First-principles data

When monoclinic PoCl in C2/m, #12 is calculated with LDA+SOC, the computed smallest direct gap is 0.464 eV.